Calculated properties

Within r2SCAN+rVV10, Tl2SBr6 [Fm-3m] is found to have a computed Kane parameter Ep for the transition across the lowest direct bandgap of 1.17 eV and a computed absorption onset relative to the band gap of 0.36 eV.
K34Cd5SiO24 [P31m] was studied in r2SCAN, where its computed Kane parameter Ep for the transition across the lowest direct bandgap equals 1.61 eV.
Within r2SCAN+rVV10, CsZnAs [Cmce] is found to have a computed Kane parameter Ep for the transition across the lowest direct bandgap of 0.00 eV.
B1 strontium oxide was studied in r2SCAN, where its computed Kane parameter Ep for the transition across the lowest direct bandgap equals 2.12 eV.
CsSnBr2Cl [P4/mmm] was studied in r2SCAN+rVV10, where its computed Kane parameter Ep for the transition across the lowest direct bandgap equals 7.30 eV.
ZnIn2Te4 [I-4] was studied in r2SCAN+rVV10, where its computed Kane parameter Ep for the transition across the lowest direct bandgap equals 6.66 eV and its computed absorption onset relative to the band gap equals 0.08 eV.
Within r2SCAN, LuGaF6 [R-3] (gap: HSE06, wavelength: 589, thickness: 500) is found to have a computed Kane parameter Ep for the transition across the lowest direct bandgap of 1.61 eV.
Within r2SCAN, rubidium hexafluorobromate [R-3m] is found to have a computed Kane parameter Ep for the transition across the lowest direct bandgap of 1.02 eV.
Within r2SCAN+rVV10, TaNbO2Cl4 [C2] (gap: HSE06, wavelength: 378, thickness: 500) is found to have a computed Kane parameter Ep for the transition across the lowest direct bandgap of 0.01 eV.
Within r2SCAN+rVV10, olivine-type Ca2SnS4 is found to have a computed Kane parameter Ep for the transition across the lowest direct bandgap of 2.22 eV.
β-K2Te2 [P63/mmc] was studied in r2SCAN+rVV10, where its computed Kane parameter Ep for the transition across the lowest direct bandgap equals 0.89 eV.
Within r2SCAN+rVV10, Mg5TaO3N3 [Cm] (gap: HSE06, wavelength: 1550, thickness: 500) is found to have a computed Kane parameter Ep for the transition across the lowest direct bandgap of 1.49 eV.
cesium hexafluoroarsenate [R-3] (gap: HSE06, wavelength: 150, thickness: 500) was studied in r2SCAN, where its computed Kane parameter Ep for the transition across the lowest direct bandgap equals 0.00 eV.
Within r2SCAN+rVV10, PtSi3P2 [P1] is found to have a computed Kane parameter Ep for the transition across the lowest direct bandgap of 0.40 eV.
Within r2SCAN+rVV10, Li2BaGeSe4 [I-42m] is found to have a computed Kane parameter Ep for the transition across the lowest direct bandgap of 0.00 eV.
Within r2SCAN+rVV10, Li2CaTeI2 [R3m] is found to have a computed Kane parameter Ep for the transition across the lowest direct bandgap of 2.80 eV.